Simulation summary

According to HSE06 + SOC, YCuPb (P6$_{3}$mc, No. 186) has an undoped Seebeck coefficient at 300 K in the density-of-states scattering model of 2 μV K⁻¹, an undoped Seebeck coefficient at 600 K in the density-of-states scattering model of 9 μV K⁻¹ and an undoped Seebeck coefficient at 900 K in the density-of-states scattering model of 14 μV K⁻¹. At the r²SCAN + SOC level, negative charge carriers (e⁻) in RbCdBr$_{3}$ (Pnma, No. 62) shows a max. power factor/τ (T = 300 K) of 2.4 ×10¹⁰ W/(m K² s), a max. power factor/τ (T = 600 K) of 6.5 ×10¹⁰ W/(m K² s) and a max. power factor/τ (T = 900 K) of 11 ×10¹⁰ W/(m K² s).